DFT results

Crystal  Space group  Theory  ΔE_f [eV atom⁻¹]
rhombohedral CrMnLiBr6  R3  r2SCAN  -1.2